Compound & System & Theory & Remark & Result \\
\hline
elementary step O$_{3}$* → O$_{2}$* + O* on Cl-covered Ru(0001) with 5.9 preadsorbed Cl atoms per nm² & periodic surface cell of 1.02 square nanometres & optB88-vdW//rev-vdW-DF2 & not checked against measurements; an adsorbed state may be short-lived; it may split as it lands & reaction energy relative to isolated adsorbed species, without coadsorbate interactions -2.88 eV \\
Rh(111) (clean surface) & ordered monolayer of the phosphonic acid C11H26NO3P (R-PO(OH)2 → RPO3H* + ½ H2, R = 11-aminoundecyl), 4.02 molecules/nm², 1 per cell & rev-vdW-DF2 & not checked against measurements & monolayer formation energy per molecule from the uncoated substrate and the vapor (negative values favorable) -2.45 eV; SAM formation energy per area vs the unfunctionalized surface and gas-phase precursor (favorable when negative) -9.8 eV/nm²; WF of the uncoated surface 5.46 eV \\
diamond:Ga (Fd-3m host, 0.781% Ga occupancy of the C sites, 1.4×10²¹ dopants per cm³) & neutral dopants arranged periodically, fixed undoped r2SCAN cell, without spin-orbit interaction & DFT (r2SCAN) & not checked against measurements; its carriers are neither clearly free nor bound & doping-induced conduction band edge shift (aligned at the host cores) 0.045 eV; CBM spectral weight 97 %; Ga-projected weight of the conduction-band edge 1.3 %; minority-minus-majority spin splitting of the conduction band minimum (CBM) 0.007 eV \\
layered hexagonal (held flat) AlN with Zn on 8.33% of the cation sites and Zr on 8.33% of the cation sites & clamped to the wurtzite phase's (0001) plane at -1% biaxial strain, one quasi-random Al40Zn4Zr4N48 cell & r2SCAN+rVV10 & - & mean Bader net atomic charge on aluminum 2.52 e; mean Bader net atomic charge on zinc 1.11 e; mean Bader net atomic charge on zirconium 2.29 e; mean Bader net atomic charge on nitrogen -2.38 e \\